At the r2SCAN+D4 level, the (403) surface of C2ONSF [Pca21] shows an E_surf of 0.1 J/m².
At the a learned potential, Reuss's bound at 300 K, on a structure that the potential relaxed and DFT didn't level, Ba3In2O6 [I4/mmm] shows a Reuss bulk modulus at room temperature from a machine-learning interatomic potential of 101.2 GPa.
At the r2SCAN level, hexagonal InGaO3 [P6_3/mmc, no. 194] shows a modulus of rigidity of 83 GPa and a modulus of elasticity in tension of 219 GPa.
According to r2SCAN+DMFT at 600 K with a fixed double counting, paramagnetic, CaLaNi [Cmcm, no. 63] has a DMFT gap in the paramagnetic phase of 0.0 eV, a DFT+DMFT mass enhancement factor of 1.04, a largest equal-time local moment along one axis in DMFT of 0.97 Bohr magnetons and a largest persistent on-site moment along one axis in the paramagnetic DMFT solution of 0.04 Bohr magnetons.
At the r2SCAN+rVV10 level, Nd2Hf3O8Cl2 [Pbcn, no. 60] shows an average volume per atom of 16 Å3/atom.
According to r2SCAN, PtIn6Ga2O8 [Fm-3m, no. 225] has a modulus of rigidity of 59 GPa and a modulus of elasticity in tension of 157 GPa.
At the r2SCAN level, Ta4NiGa [P4/mcc] shows a mass density of 14.60 g cm⁻³, a ΔE vs. competing phases of -6 meV atom⁻¹, an energy of cohesion of 6.84 eV atom⁻¹ and a density of states at the Fermi energy of 0.50 per eV per atom.
According to r2SCAN, Sr3Ga2O6 [C2/c] has a ΔEf of -2.5 eV atom⁻¹.
According to r2SCAN+rVV10, Sr2Ca2As2O [I4/mmm, no. 139] has a mass density of 4.12 g cm⁻³, a ΔE vs. competing phases of -82 meV atom⁻¹ and an energy of cohesion of 4.48 eV atom⁻¹.
At the r2SCAN level, Gd2Co7-type Th2Fe7 shows a modulus of rigidity of 53 GPa and a modulus of elasticity in tension of 138 GPa.
According to diffusion Monte Carlo on cohesion (with LDA's fixed nodes), K2S3 [Cmc2_1, no. 36] has a DMC atomization energy per atom of 3.05 eV atom⁻¹.
At the LAK level, hexagonal diamond Si [P63/mmc] shows a net spin moment of 0.0 Bohr magnetons per atom.
According to r2SCAN with independent particles and G0W0's gap, where absorption reaches 1 per μm, Mg6GeO8 [Fm-3m] (gap: G0W0, wavelength: 150, thickness: 500) has an absorption onset (α = 1 μm⁻¹) of 7.61 eV.
Measurements on Na4Sn3S8 (C2/c) find a density of 3.23 g/cm³ (monoclinic). At the r2SCAN+rVV10 level, Na4Sn3S8 [C2/c, no. 15] shows a mass density of 3.26 g cm⁻³, a ΔE vs. competing phases of 42 meV atom⁻¹ and an energy of cohesion of 3.54 eV atom⁻¹.
At the the RPA on the spins' coupling (on r2SCAN+U's orbitals) level, mullite-type Bi2Fe4O9 shows a RPA energy difference ΔE = E(AFM) − E(FM) of -199 meV per magnetic atom.
At the r2SCAN0 level, zinc-blende GeSi shows a net spin moment of 0.0 Bohr magnetons per atom.